Computed values

At the DD-RSH-CAM level, interstitial H in ordered Hg0.5Zn0.5S (space group #115) shows a (0/+) level relative to the valence band maximum of 1.91 eV and a (0/+) level's depth below the conduction band minimum of 0.00 eV.
According to DFT-r2SCAN, Si on Hf's site next to a vacancy of O in HfO2 (space group Pca21) has a (+/2+) level relative to the valence band maximum of 3.21 eV, a (0/+) level relative to the valence band maximum of 3.57 eV, a (-/0) level relative to the valence band maximum of 3.86 eV, a (2-/-) level relative to the valence band maximum of 4.22 eV, a (3-/2-) level relative to the valence band maximum of 4.37 eV and a (4-/3-) level relative to the valence band maximum of 4.43 eV.
At the DFT-HSE06 level, a Mo-on-Sc antisite in Mo2ScCsO8 (space group #164) (remark: further charges may be stable) shows a (2+/3+) level relative to the valence band maximum of 1.17 eV, a (2+/3+) level's depth below the conduction band minimum of 4.03 eV, a (+/2+) level relative to the valence band maximum of 2.10 eV, a (+/2+) level's depth below the conduction band minimum of 3.11 eV, a (0/+) level relative to the valence band maximum of 3.10 eV and a (0/+) level's depth below the conduction band minimum of 2.10 eV.
At the r²SCAN with HSE06 band edges level, a missing K atom in AuKS5 (space group #72) (site 4d at 0.5 0 0) (remark: further charges may be stable) shows a (-/0) level relative to the valence band maximum of 0.62 eV and a (-/0) level's depth below the conduction band minimum of 2.00 eV.